| Formula | Space group | Case | Method | Remark | Result |
|---|---|---|---|---|---|
| spinel Y2CdSe4 | Fd-3m | - | r2SCAN | - | theoretical density 4.99 g/cm^3; formation energy ΔE_cp relative to the most competing phases 3 meV per atom; cohesive energy 4.57 eV per atom |
| Cd2OSe | I-42d | - | HSE06 | - | atomic volume 21.6 Å^3/atom |
| AgSrP(10-12) surface | P63/mmc | - | r2SCAN | - | E_surf 0.78 J/m^2 |
| Ba2Ca2P3 | C2/m | - | r²SCAN+rVV10 | - | E_form -1.29 eV per atom |
| RhMo7Se16 | P1 | - | r²SCAN+rVV10 | the magnetic order is undecided | total magnetic moment per atom 0.04 μ_B/atom |
| Ta2MnZn2O8(100) surface | C2/c | - | HSE06, as a correction to r²SCAN+rVV10 | - | HSE06 ionisation potential (IP) 5.29 eV; EA (HSE06, most stable surface) 1.33 eV |
| Zn2Rb2O3(31-2) surface | C2/m | - | r2SCAN | - | E_surf 0.45 J/m^2 |
| Ni15FeSb4 | P21/m | - | r2SCAN | - | bulk elastic modulus 189 GPa |
| WLi2F6 | P-31m | - | r²SCAN+U | the magnetic order is undecided | maximum local magnetic moment 0.97 μB; μ_0M 0.24 T; FM stabilisation energy against the most favourable competing order 0.0 meV per magnetic atom |
| SnPtCa(100) surface | Pnma | - | r2SCAN | - | E_surf 0.99 J/m^2 |
| In2SbP | I-42d | - | a search for surface states (r²SCAN) | may differ on a face or cut of like energy; a narrow gap among heavy atoms, without spin-orbit coupling | calculated extension of empty surface states into the gap from the conduction band edge 0.00 eV; calculated band gap narrowing due to occupied surface states 0.00 eV; calculated part of the energy gap E_g taken up by surface states 0.00 eV |
| pyrite-type GeN2 | - | - | an optimally tuned hybrid with spin-orbit coupling | - | calculated electronic band gap 3.86 eV |
| W2B | Cmcm | - | r2SCAN | - | bulk elastic modulus 342 GPa |
| Sc2Zr3N4 | C2/m | (201) surface | r2SCAN | - | E_surf 1.90 J/m^2 |
| Pr2MgGe2 | P4/mbm | - | r2SCAN | - | modulus of elasticity in shear 50 GPa; Young's modulus (Y) 121 GPa |
| AgMg2InTe4 | I-42m | Co on In's site | the study of a defect (r²SCAN+rVV10, against HSE06's band edges) | - | E_form (mid-gap Fermi level, growth conditions favoring the defect) 0.87 eV |